Computed values

r2SCAN predicts that monoclinic MgPb2Se4Sn (P2/m, #10) has a density of 6.779 g/cm³, a mean distance to the nearest neighbour of 2.921 Å, a lattice constant a of 7.308 Å, a lattice constant b of 4.213 Å, a lattice constant c of 7.358 Å and a β of the conventional cell of 109.2 °.
r²SCAN+rVV10 predicts that Pb3Bi2S6 (R-3m) has a density of 7.115 g/cm³, a mean distance to the nearest neighbour of 2.869 Å, a lattice constant a of 4.107 Å, a lattice constant c of 59.04 Å and a mean distance from the S site to its first shell of neighbours of 2.918 Å. In the lab, Pb3Bi2S6 (lillianite, Cmcm) shows a density of 7.09 g/cm³ (calculated from X-ray cell).
r2SCAN predicts that RbSrTlCl6 (P312) has a density of 3.096 g/cm³, a mean distance to the nearest neighbour of 2.726 Å, a lattice constant a of 7.221 Å, a lattice constant c of 7.010 Å and a mean distance from the Rb site to its 6 nearest neighbours of 3.315 Å.
r2SCAN gives cubic AlIn3N4 (P-43m, #215) a density of 6.272 g/cm³, a mean distance to the nearest neighbour of 2.008 Å, a lattice constant a of 4.837 Å, a mean distance from Al to its 4 nearest neighbours of 1.916 Å and a mean distance from In to its 4 nearest neighbours of 2.160 Å.
r2SCAN gives Ba2Pt2Zn (R-3m) a density of 7.143 g/cm³, a mean distance to the nearest neighbour of 2.860 Å, a lattice constant a of 4.428 Å, a lattice constant c of 29.99 Å and a mean distance from the Pt site to its 7 nearest neighbours of 2.821 Å.
r2SCAN predicts that monoclinic CsS2V (C2/c, #15) has a density of 3.232 g/cm³, a mean distance to the nearest neighbour of 2.631 Å, a lattice constant a of 7.598 Å, a lattice constant b of 12.38 Å, a lattice constant c of 5.847 Å and a β of the conventional cell of 112.1 °.
r2SCAN predicts that trigonal As2Ga3N (P3m1, #156) has a density of 5.503 g/cm³, a mean distance to the nearest neighbour of 2.210 Å, a lattice constant a of 3.760 Å, a lattice constant c of 18.39 Å and a mean distance from the Ga site to its first shell of neighbours of 2.297 Å.
r2SCAN predicts that orthorhombic Cl4F4KRb3 (Amm2, #38) has a density of 2.950 g/cm³, a mean distance to the nearest neighbour of 2.408 Å, a lattice constant a of 5.563 Å, a lattice constant b of 5.562 Å, a lattice constant c of 18.67 Å and a mean distance from Rb to its 5 nearest neighbours of 2.794 Å.